{"formula": "SnCuAg2", "sg": "Pmm2", "case": "(001) in-plane biaxial strain of -1%", "xc": "DFT-PBE", "volume [Å³ per atom]": 17.8}
{"formula": "NbWS2Se2", "sg": "P3m1", "xc": "PBE+D3(BJ)", "volume [Å³ per atom]": 19.2}
{"formula": "Al2TiAg", "sg": "P-6m2", "xc": "DFT-PBE", "volume [Å³ per atom]": 16.6}
{"formula": "CsCl-type CsBr", "sg": "Pm-3m", "case": "+2.4% biaxial strain in the (110) plane", "xc": "DFT-PBEsol", "volume [Å³ per atom]": 39.5}
{"formula": "antifluorite Rb2S", "sg": "Fm-3m", "case": "-3% biaxial strain in the (001) plane, other dimensions held", "xc": "DFT-PBE", "lowest optical phonon at the zone centre (negative if imaginary) [cm⁻¹]": 83.68, "mean electronic relative permittivity": 3.218}
{"formula": "ZnPr3C", "sg": "Pm-3m", "case": "in the Pr3CdC lattice", "xc": "DFT-PBE", "mean distance to the nearest neighbour [Å]": 2.734, "mean distance from the Zn site to its 12 nearest neighbours [Å]": 3.570}
{"formula": "W2S3Se", "case": "atomically thin sheet, biaxially strained in plane by -1%", "xc": "PET-OMAD-S (machine-learned potential)", "energy relative to the unstrained cell [meV/atom]": 3.294, "mean in-plane stress, positive in tension [N/m]": -1.864}
{"formula": "NiPd", "sg": "P-3m1", "xc": "DFT-PBEsol", "calculated band gap [eV]": 0.00}
{"formula": "Zr4C3N", "sg": "R-3m", "case": "ε_biax = -2.25% in the (0001) plane, all other strains zero", "xc": "vdW-DF2", "density of states within about 0.2 eV of the Fermi level [states/eV per atom]": 0.179, "energy relative to the unstrained cell [meV/atom]": 22.64, "mean in-plane stress, positive in tension [GPa]": -12.36}
{"formula": "Ga2InP2As", "sg": "P3m1", "xc": "DFT-r2SCAN", "mean electron mass [electron masses]": 0.10}
{"formula": "Ti2LaKO6", "sg": "Amm2", "case": "(001) in-plane biaxial strain of +2%", "xc": "DFT-HSE06", "calculated band gap [eV]": 3.34}
{"formula": "PbNa", "sg": "R-3m", "xc": "PET-MAD-S 1.6 (machine-learned potential)", "energy relative to the P4/mmm structure [meV/atom]": 50.64}
{"formula": "Ga3PAs2", "sg": "P3m1", "xc": "DFT-PBE", "bulk modulus [GPa]": 66}
{"formula": "TiZr2HfO8", "sg": "Pmm2", "xc": "DFT-PBEsol", "energy of formation [eV per atom]": -3.37}
{"formula": "WTaTiN3", "sg": "Pm", "case": "P = 4.5 GPa", "xc": "MACE-MPA-0 (machine-learned potential)", "volume [Å³ per atom]": 10.0}
{"formula": "Cu3Ni", "sg": "Cmmm", "case": "P = 4.5 GPa", "xc": "EAM (force field)", "volume [Å³ per atom]": 11.5}
{"formula": "ScN", "sg": "P63/mmc", "case": "ε_biax = +1.5% in the (0001) plane, all other strains zero", "xc": "PBE0", "calculated band gap [eV]": 2.17, "measured": "unstrained ScN (Fm-3m): band gap = 0.9 eV"}
{"formula": "MoVO5", "sg": "P4/n", "case": "(001) in-plane biaxial strain of -1.2%", "xc": "DFT-r2SCAN", "calculated band gap [eV]": 0.42, "measured": "unstrained MoVO5 (P4/n): optical gap = 0.9 eV (direct allowed plot, lower of two edges, photoacoustic spectroscopy)"}
{"formula": "AuAsP2S7", "sg": "C2", "xc": "r²SCAN+rVV10", "mean electron mass [electron masses]": 0.48}
{"formula": "ScRbO2", "sg": "P63/mmc", "case": "(0001) in-plane biaxial strain of -4.5%", "xc": "DFT-r2SCAN", "mean electron mass [electron masses]": 0.58}
{"formula": "GaB4N3As2", "sg": "R3m", "xc": "DFT-PBEsol", "volume [Å³ per atom]": 10.1}
{"formula": "IrRe3", "sg": "I4/mmm", "xc": "DFT-r2SCAN", "volume [Å³ per atom]": 14.6}
{"formula": "Ni2Al3", "sg": "P4/mmm", "case": "in the Fe3Ni2 lattice", "xc": "vdW-DF-cx", "calculated band gap [eV]": 0.00}
{"formula": "WS2", "sg": "P63/mmc", "case": "under +1.5% shear between [11-20] and [0001]", "xc": "PET-OMat-S+D3(BJ) (machine-learned potential)", "energy relative to the unstrained cell [meV/atom]": 0.175, "shear stress [GPa]": 0.201}